First-principles data

Compound & Symmetry & Functional & Result \\
\hline
Ba$_2$MgV$_2$Si$_4$O$_{14}$ & #1 & r2SCAN+U & 2p-projected electron count per O site in the occupied bands 5.1; occupied O 2p band centre relative to the VBM -5.25 eV \\
La$_2$GaSi$_2$ & #12 & r2SCAN & 4p-projected electron count per Ga site in the occupied bands 2.2; centroid of the occupied Ga 4p PDOS (E$_F$ = 0) -3.25 eV; 3p-projected electron count per Si site in the occupied bands 2.8; centroid of the occupied Si 3p PDOS (E$_F$ = 0) -2.60 eV \\
La$_2$PdAu$_3$Si$_4$ & #115 & r2SCAN & 5d-projected electron count per La site in the occupied bands 2.3; centroid of the occupied La 5d PDOS (E$_F$ = 0) -2.81 eV; 4f-projected electron count per La site in the occupied bands 0.2; centroid of the occupied La 4f PDOS (E$_F$ = 0) -2.09 eV; 4d-projected electron count per Pd site in the occupied bands 9.3; centroid of the occupied Pd 4d PDOS (E$_F$ = 0) -3.48 eV \\
CuGaSeS & #24 & r2SCAN & 3d-projected electron count per Cu site in the occupied bands 9.8; occupied Cu 3d band centre relative to the VBM -1.84 eV; 4s-projected electron count per Ga site in the occupied bands 1.0; occupied Ga 4s band centre relative to the VBM -8.23 eV; 4p-projected electron count per Ga site in the occupied bands 1.7; 4p-projected electron count per Se site in the occupied bands 4.6 \\
Na$_3$Sr(BO$_3$)$_2$ & #164 & r2SCAN & 2p-projected electron count per B site in the occupied bands 1.1; centroid of the occupied B 2p PDOS (E$_F$ = 0) -4.20 eV; 2p-projected electron count per O site in the occupied bands 5.0; centroid of the occupied O 2p PDOS (E$_F$ = 0) -2.62 eV \\
VOF$_2$ & #1 & r2SCAN+U & 3d-projected electron count per V site in the occupied bands 2.9; occupied V 3d band centre relative to the VBM -3.74 eV; 2p-projected electron count per O site in the occupied bands 4.6; occupied O 2p band centre relative to the VBM -3.75 eV; 2p-projected electron count per F site in the occupied bands 5.6; occupied F 2p band centre relative to the VBM -4.88 eV \\
CuSb(PO$_4$)$_2$ & #11 & r2SCAN & 3p-projected electron count per P site in the occupied bands 1.1; occupied P 3p band centre relative to the VBM -7.03 eV; 2p-projected electron count per O site in the occupied bands 5.0; occupied O 2p band centre relative to the VBM -4.94 eV \\
Na$_6$AuF$_{12}$ & #2 & r2SCAN & 5d-projected electron count per Au site in the occupied bands 7.9; occupied Au 5d band centre relative to the VBM -6.53 eV; 2p-projected electron count per F site in the occupied bands 5.6; occupied F 2p band centre relative to the VBM -2.24 eV \\